Calculated properties

With r²SCAN, we obtain for BaLaPt2Zn2 (space group P-3m1) a reflectivity at 450 nm of 38 %, a reflectivity at 550 nm of 54 %, a reflectivity at 633 nm of 63 % and a reflectivity at 650 nm of 64 %. With r2SCAN+rVV10 shifted to the HSE06 gap, we obtain for AlTe (space group R-3m) a long-wavelength limit of the optical refractive index n_∞ of 2.73, a high-frequency dielectric constant of 7.48, an optical constant n at 589 nm of 3.03, a birefringence in the long-wavelength limit of 0.143, an optical anisotropy Δn (589 nm) of 0.112 and a direct absorption onset at α = 1 μm⁻¹ of 2.63 eV. Calculations on Pt7Al2Sn (space group I4/mmm) with r²SCAN yield an EFG tensor eigenvalue V_zz for Al of 0.16 ×10²¹ V/m², a quadrupole asymmetry parameter for aluminum of 0.00, an absolute value of eQV_zz/h at the aluminum nucleus of 0.572 MHz, a highest NQR transition frequency for Al of 0.172 MHz, an EFG tensor eigenvalue V_zz for Sn of -0.78 ×10²¹ V/m² and a quadrupole asymmetry parameter for tin of 0.00. With HSE, we obtain for Ni5PtSe8 (space group F-43m) a calculated VBM–CBM gap of 0.00 eV. Calculations on Cs5FeO4 (space group P21/c) with r2SCAN+U+rVV10 yield a bulk modulus of 28 GPa. Calculations on La3BiO3 (space group C2/m) with r²SCAN yield a r2SCAN band gap before spin-orbit correction of 0.83 eV. With r²SCAN, we obtain for TiRh5Si (space group P4/mmm) a reflectivity at 450 nm of 66 %, a reflectivity at 550 nm of 55 %, a reflectivity at 633 nm of 53 % and a reflectivity at 650 nm of 54 %. Calculations on Hf3PdPt2In2Al (space group Amm2) with r²SCAN yield a 44 component of the elastic stiffness tensor in Voigt notation of 74.6 GPa, a 55 component of the elastic stiffness tensor in Voigt notation of 91.4 GPa and a 66 component of the elastic stiffness tensor in Voigt notation of 91.3 GPa. With r²SCAN, we obtain for LiSr3As2H (space group Pnma) a hydrostatic pressure coefficient of the energy gap of -4.7 meV/GPa, a calculated band gap volume deformation potential of 0.19 eV, a calculated a_V (lowest direct gap) of -0.14 eV and a bulk modulus under hydrostatic loading of 41.3 GPa. Calculations on RbLaSe2 (space group P63/mmc) with r2SCAN+rVV10 yield a hole effective mass in the ab plane of 1.8 m₀ and a m*_h,∥c of 1.5 m₀. With HSE, we obtain for NH4I3 (space group Pnma) a calculated direct band gap of 2.65 eV, a calculated band gap with SOC of 2.37 eV and a calculated smallest same-k valence-to-conduction gap with SOC of 2.39 eV. With r²SCAN, we obtain for CaIr (space group P63/mmc) a Fermi-level density of states of 0.26 per eV per atom. Calculations on V12RhSn3 (space group Pmmm) with r²SCAN yield a largest sphere-integrated spin magnetic moment of 1.23 Bohr magnetons. Calculations on LiMn5I12 (space group C2/m) with r2SCAN+U+rVV10 yield a Fermi-level density of states of 0.44 per eV per atom. With r²SCAN, we obtain for Ti2PdCu3Al2 (space group P-4m2) a ħω_p (intraband, unscreened) of 3.54 eV, a minimum unscreened plasma energy over polarizations of 3.47 eV, an energy of the lowest-lying plasmon of 15.61 eV, a fraction of incident sunlight absorbed by an opaque specimen of 49 %, a visible light transmittance of a 10 nm film of 35 % and a hyperbolic bandwidth of 0.00 eV. Calculations on GaMo4S8 (space group F-43m) with r²SCAN yield a valence-band effective DOS at 300 K of 3.4e+20 cm^-3, a ΔE to next VB (same spin) of 0.03 eV and a ΔE to VB top of opposite spin of 0.09 eV. With r²SCAN, we obtain for Y3Co2In (space group P4/mmm) a worst-axis resistivity scaling figure of merit ρ_0 × λ of 30.7 ×10⁻¹⁶ Ω m² and a transport spin polarization P_t of 56 %. Calculations on V6MoCr (space group Cmmm) with r²SCAN yield a worst-axis resistivity scaling figure of merit ρ_0 × λ of 13.8 ×10⁻¹⁶ Ω m². With r²SCAN, we obtain for MgTiRhZn (space group P4mm) a ratio of absorption cross-section to particle volume for a small sphere suspended in water at wavelengths of 400 to 700 nm of 11 μm²/μm³ and a ratio of absorption cross-section to particle volume for a small sphere suspended in water at wavelengths of 700 to 1350 nm of 5.0 μm²/μm³. Calculations on Ba4Sb2F (space group I4/mmm) with r2SCAN+rVV10 yield a ħω_p (intraband, unscreened) of 2.20 eV, a minimum unscreened plasma energy over polarizations of 1.69 eV, an energy of the lowest-lying plasmon of 8.28 eV, a fraction of incident sunlight absorbed by an opaque specimen of 70 %, a visible light transmittance of a 10 nm film of 45 % and a hyperbolic bandwidth of 0.01 eV. With r²SCAN, we obtain for Eu2ZnGa (space group Fm-3m) a Eu 5d projected DOS at the Fermi level (states/eV per Eu atom) of 0.45, a Eu 4f projected DOS at the Fermi level (states/eV per Eu atom) of 0.45, a Zn 3d projected DOS at the Fermi level (states/eV per Zn atom) of 0.007, a Ga 4s projected DOS at the Fermi level (states/eV per Ga atom) of 0.032 and a Ga 4p projected DOS at the Fermi level (states/eV per Ga atom) of 0.85. With r2SCAN+rVV10, we obtain for rock-salt BaS (space group Fm-3m) an effective mass of electrons of 0.44 m₀. With r2SCAN+rVV10, we obtain for Rb3YPu2S6 (space group C2/m) a minimum Y–S interatomic distance of 2.77 Å, a minimum Pu–S interatomic distance of 2.82 Å and a minimum Rb–S interatomic distance of 3.31 Å. With r²SCAN, we obtain for LaCu3Ru4O12 (space group Im-3) an imaginary part of the interband dielectric function at 3 eV of 5.0 and an imaginary part of the interband dielectric function at 5 eV of 5.5. Calculations on HfNbMo4 (space group Cmmm) with r²SCAN yield a 44 component of the elastic stiffness tensor in Voigt notation of 84.9 GPa, a 55 component of the elastic stiffness tensor in Voigt notation of 144 GPa and a 66 component of the elastic stiffness tensor in Voigt notation of 87.2 GPa. Calculations on LiMnVF6 (space group P42nm) with HSE yield a maximum magnitude of the atomic-sphere moment μ(Mn) of 4.25 Bohr magnetons and a maximum magnitude of the atomic-sphere moment μ(V) of 1.54 Bohr magnetons. Calculations on C5H7N5O2S (space group P21/c) with r2SCAN+rVV10 yield a minimum C–H interatomic distance of 1.08 Å, a first-neighbor distance r(N–N) of 1.12 Å, a minimum C–N interatomic distance of 1.31 Å and a minimum O–S interatomic distance of 1.42 Å. Calculations on Ba3Ir (space group P63/mcm) with r2SCAN+rVV10 yield a minimum Ba–Ir interatomic distance of 3.02 Å. With r2SCAN+rVV10, we obtain for C2H10K4N2OPbSe4 (space group P-1) an energy separation between the two highest valence bands of 0.00 eV. Calculations on the Mössbauer hyperfine parameters of 193Ir in Ca2RhIrGe2 (space group Ibam) with r²SCAN yield an isomeric shift of iridium referred to Ir metal of -0.28 mm/s. With r²SCAN, we obtain for YPtIn6 (space group P4/mmm) a 11 component of the elastic stiffness tensor in Voigt notation of 101 GPa, a 12 component of the elastic stiffness tensor in Voigt notation of 45.8 GPa, a 13 component of the elastic stiffness tensor in Voigt notation of 57.7 GPa, a 33 component of the elastic stiffness tensor in Voigt notation of 95.7 GPa, a 44 component of the elastic stiffness tensor in Voigt notation of 16.1 GPa and a 66 component of the elastic stiffness tensor in Voigt notation of 24.1 GPa. With r²SCAN, we obtain for Cu3In3O8 (space group P21/c) an effective mass of electrons of 5.30 m₀.